Rb2TeO2F4 (110) [C2/m, No. 12], 20.7 Å film
functional: PBEsol
surface energy: 0.2 J/m2

Al4Pd2RuLa [R-3m, No. 166], neutral La vacancy, 32-atom cell, from the pure elements
functional: HSE06
remark: doubtful: it includes the strain energy of another functional's geometry
formation energy: 3.8 eV

Ag2SiSe3 [Cmc21, No. 36]
functional: HSE06
calculated smallest direct gap: 1.821 eV

AlGa3Se2S2Te2 [P1]
functional: MS-PBEl
median energy of the optical transitions: 5.421 eV